Simulation summary

cubic Ti₃Cu in #221, ε_biax = -1% in the (110) plane
functional: PBEsol
remark: doubtful
perpendicular strain ε⊥ along the (110) normal: 1.451 %